Calculated properties

* VSnS2Se2 (space group Pm), sheet, 1 layer: PBE+D3(BJ) (remark: doubtful) vacuum work function 5.4 eV